Simulation summary

r2SCAN+rVV10 predicts that the (21-34) surface of Ti8O13 (R-3) has a surface energy γ of 1.06 J/m2.
DFT (r2SCAN) gives the (010) surface of Ca7Ge3O2 (Cmmm) a surface energy γ of 0.43 J/m2.
DFT-PBEsol gives the (221) surface of V3Si2 (P4/mbm) a surface energy γ of 2.40 J/m2.
DFT (r2SCAN) predicts that the (11-23) surface of Ti2Ni3Be (P63/mmc) has a surface energy γ of 2.43 J/m2.
DFT (r2SCAN) predicts that a Zr4Sb3(411) slab (I-43d, No. 220) has a surface energy γ of 1.24 J/m2.
DFT (r2SCAN) gives a Cu6ZnAl3(11-23) slab (P3m1, No. 156) (remark: perhaps lowered by a distortion) a surface energy γ of 0.62 J/m2.
r2SCAN+rVV10 gives the (010) surface of TiAsTe (Immm) a surface energy γ of 0.73 J/m2.
r2SCAN+rVV10 gives the (001) surface of In15GaSb16 (Cm) a surface energy γ of 0.48 J/m2.
DFT (r2SCAN) predicts that a MgBe8Cd7Ge16P32(110) slab (I-4, No. 82) has a surface energy γ of 0.86 J/m2.
r2SCAN+rVV10 gives a Na2SbBr5(001) slab (C2, No. 5) a surface energy γ of 0.14 J/m2.
r2SCAN+rVV10 gives a Ca3Pd2Bi3(010) slab (Cmcm, No. 63) a surface energy γ of 0.60 J/m2.
DFT (r2SCAN) predicts that a Ba2AlGe2(130) slab (Ibam, No. 72) has a surface energy γ of 0.47 J/m2.